DFT results

formula; space group; case; method; remark; result
Fe2Mn3; I4/mmm, No. 139; -; GGA-PBEsol; not the ground state; "density of states within about 0.2 eV of the Fermi energy 1.180 states/eV per atom; spin polarization ratio near the Fermi energy 48.17 %; max. atomic spin moment ms 2.174 μ_B"
AgAlCoTi; P4mm, No. 99; -; LAK; -; "density of states within about 0.2 eV of the Fermi energy 0.628 states/eV per atom; mean Fermi velocity ⟨vF⟩ 3.528 10⁵ m/s; spin polarization ratio near the Fermi energy 44.11 %; max. atomic spin moment ms 1.315 μ_B"
CuF; Fm-3m; -; optB88-vdW; -; "density of states within about 0.2 eV of the Fermi energy 1.214 states/eV per atom; mean Fermi velocity ⟨vF⟩ 1.473 10⁵ m/s"
AsTaS4; Cmmm; -; GGA-PBE; -; density of states within about 0.2 eV of the Fermi energy 0.226 states/eV per atom
Mo; Im-3m, No. 229; -; GGA-PBE; -; "density of states within about 0.2 eV of the Fermi energy 0.642 states/eV per atom; mean Fermi velocity ⟨vF⟩ 7.876 10⁵ m/s"
LuGdTe2; R-3m; -; GGA-PBEsol; doubtful; "density of states within about 0.2 eV of the Fermi energy 0.976 states/eV per atom; spin polarization ratio near the Fermi energy -48.36 %"
Ba2GeO6Pb; P4/mmm, No. 123; -; r²SCAN; -; density of states within about 0.2 eV of the Fermi energy 0.271 states/eV per atom
C2WZr; P-6m2, No. 187; (0001) plane strained biaxially by +1.2%; GGA-PBEsol; -; "density of states within about 0.2 eV of the Fermi energy 0.646 states/eV per atom; mean Fermi velocity ⟨vF⟩ 3.012 10⁵ m/s; strain energy 5.708 meV/atom; mean in-plane stress (negative in compression) 7.000 GPa"
WS2; -; sheet; GGA-PBE; -; density of states within about 0.2 eV of the Fermi energy 0.420 states/eV per atom
ordered Sn0.25Ge0.75; R3m, No. 160; +1% axial strain in the [0001] direction; GGA-PBE; -; "density of states within about 0.2 eV of the Fermi energy 0.085 states/eV per atom; strain energy 0.814 meV/atom; uniaxial stress (tension positive) 0.979 GPa"
CsCl-type HgLa; -; -; WC; -; "density of states within about 0.2 eV of the Fermi energy 1.455 states/eV per atom; mean Fermi velocity ⟨vF⟩ 3.140 10⁵ m/s"
Cu3Se2; P-421m; +1% biaxial strain in the (001) plane; GGA-PBE; -; "density of states within about 0.2 eV of the Fermi energy 0.856 states/eV per atom; strain energy 0.884 meV/atom; mean in-plane stress (negative in compression) 0.745 GPa"